First-principles data

strontium calcium oxide SrCa3O4 (Pm-3m), Li_Ca center
functional: r2SCAN with HSE06 band edges
remark: further charges may be stable
full width at half maximum of the emission band at 300 K for electron capture at charge 0: 0.55 eV

SrSnSi3O9 (P-6c2), Si_Sn center
functional: r2SCAN with HSE06 band edges
full width at half maximum of the emission band at 300 K for electron capture at charge +1: 0.85 eV

yttrium scandium oxide YSc3O6 (P21/m), O_i center
functional: r2SCAN with HSE06 band edges
remark: further charges may be stable
full width at half maximum of the emission band at 300 K for electron capture at charge -1: 0.78 eV

zinc telluride (F-43m), Hf_Zn center
functional: r2SCAN+rVV10 with HSE06 band edges
full width at half maximum of the emission band at 300 K for electron capture at charge +2: 0.21 eV

Ti3GeO8 (C222), F on O's site, site 8l at 0.25 0.46 0.75
functional: r2SCAN with HSE06 band edges
remark: further charges may be stable
free-to-bound emission linewidth at 300 K (hole capture in charge state 0): 0.60 eV

CaSnO3 (Pnma), Ca vacancy
functional: r2SCAN with HSE06 band edges
remark: further charges may be stable
full width at half maximum of the emission band at 300 K for electron capture at charge -1: 0.63 eV

monoclinic gallium oxide, Au_Ga center, 4i site at (0.34, 0, 0.19)
functional: r2SCAN with HSE06 band edges
free-to-bound emission linewidth at 300 K (hole capture in charge state 0): 0.59 eV

disilicon dinitride oxide (Cmc21), Ga_Si center
functional: HSE06
remark: further charges may be stable
full width at half maximum of the emission band at 300 K for electron capture at charge 0: 0.76 eV

beta-gallium(II) sulfide, Br_S center
functional: r2SCAN+rVV10 with HSE06 band edges
free-to-bound emission linewidth at 300 K (hole capture in charge state 0): 0.43 eV

anorpiment (arsenic trisulfide), H_i center
functional: r2SCAN+rVV10 with HSE06 band edges
free-to-bound emission linewidth at 300 K (hole capture in charge state 0): 0.41 eV

YVO4 (I41/amd), interstitial H
functional: HSE06
free-to-bound emission linewidth at 300 K (hole capture in charge state 0): 0.78 eV

wurtzite-derived Zn3WN4, C_N center, site 4b, x/a = 0.24, y/b = 0.67, z/c = 0.62
functional: r2SCAN with HSE06 band edges
remark: further charges may be stable
full width at half maximum of the emission band at 300 K for electron capture at charge 0: 0.38 eV

Sr2MgMoO6 (I4/m), Pr on Sr's site
functional: r2SCAN with HSE06 band edges
remark: further charges may be stable; Its formation energy is below zero at every Fermi level, so either the crystal takes up this defect in bulk, or a competing phase that would limit it isn't listed
free-to-bound emission linewidth at 300 K (hole capture in charge state 0): 0.61 eV

A-lanthanum oxide, Au_La center
functional: r2SCAN with HSE06 band edges
remark: further charges may be stable
free-to-bound emission linewidth at 300 K (hole capture in charge state -1): 0.72 eV

NdOCl (P4/nmm), Cl on O's site
functional: r2SCAN with HSE06 band edges
remark: further charges may be stable
free-to-bound emission linewidth at 300 K (hole capture in charge state 0): 0.48 eV

magnesium gallium fluoride MgGaF5 (C2221), v_F center, 8c (0.2, 0.1, 1.0)
functional: r2SCAN with HSE06 band edges
remark: further charges may be stable
free-to-bound emission linewidth at 300 K (hole capture in charge state 0): 0.93 eV

β-lithium orthotantalate, Mg_Li center, site (0.04, 0.1, 0.13), multiplicity 8, Wyckoff letter f
functional: r2SCAN with HSE06 band edges
remark: further charges may be stable
free-to-bound emission linewidth at 300 K (hole capture in charge state 0): 0.78 eV

cassiterite (tin dioxide), N_O center
functional: r2SCAN with HSE06 band edges
remark: further charges may be stable
free-to-bound emission linewidth at 300 K (hole capture in charge state -1): 0.58 eV

AgGaSiSe4 (I-4), vanadium substitutional on gallium
functional: r2SCAN+rVV10 with HSE06 band edges
free-to-bound emission linewidth at 300 K (hole capture in charge state -1): 0.33 eV

8H-zinc sulfide (P63mc), H_i center
functional: r2SCAN with HSE06 band edges
free-to-bound emission linewidth at 300 K (hole capture in charge state -1): 0.48 eV

Ruddlesden-Popper Ba2SnO4 (I4/mmm), K on Ba's site
functional: r2SCAN with HSE06 band edges
remark: further charges may be stable
full width at half maximum of the emission band at 300 K for electron capture at charge 0: 0.56 eV

gallium aluminum phosphide Ga7AlP8 (F-43m), P_Al center
functional: r2SCAN with HSE06 band edges
full width at half maximum of the emission band at 300 K for electron capture at charge +2: 0.30 eV

Mg2SnGeN4 (Pmn21), C_N center, site 4b, x/a = 0.23, y/b = 0.82, z/c = 0.11
functional: r2SCAN with HSE06 band edges
remark: further charges may be stable
free-to-bound emission linewidth at 300 K (hole capture in charge state -1): 0.45 eV

yttrium indium sulfide YIn3S6 (P21/m), Mg_Y center
functional: r2SCAN with HSE06 band edges
full width at half maximum of the emission band at 300 K for electron capture at charge 0: 0.44 eV

scandium niobate (Pnc2), vanadium substitutional on scandium
functional: r2SCAN with HSE06 band edges
full width at half maximum of the emission band at 300 K for electron capture at charge +2: 0.64 eV

dolomite-type MgSn(BO3)2, F_O center
functional: r2SCAN with HSE06 band edges
free-to-bound emission linewidth at 300 K (hole capture in charge state 0): 0.85 eV

ZnSiAsP (I212121), v_P center
functional: r2SCAN with HSE06 band edges
free-to-bound emission linewidth at 300 K (hole capture in charge state -1): 0.38 eV

zinc beryllium telluride ZnBeTe2 (Pmn21), Te_Zn center
functional: r2SCAN+rVV10 with HSE06 band edges
free-to-bound emission linewidth at 300 K (hole capture in charge state -1): 0.46 eV

LaCO (C2/m), v_O center
functional: r2SCAN with HSE06 band edges
remark: further charges may be stable
free-to-bound emission linewidth at 300 K (hole capture in charge state +1): 0.52 eV

tungsten molybdenum sulfide WMoS4 (P-3m1), Re_Mo center
functional: r2SCAN+rVV10 with HSE06 band edges
free-to-bound emission linewidth at 300 K (hole capture in charge state 0): 0.28 eV

barium strontium oxide BaSr3O4 (Cmmm), v_O center, Wyckoff position 4h (0.26, 0, 0.5)
functional: r2SCAN with HSE06 band edges
remark: further charges may be stable
free-to-bound emission linewidth at 300 K (hole capture in charge state +1): 0.49 eV

strontium scandium phosphide Sr3ScP3 (P21/c), v_P center, 4e site (0.38, 0.08, 0.66)
functional: r2SCAN+rVV10 with HSE06 band edges
full width at half maximum of the emission band at 300 K for electron capture at charge +2: 0.30 eV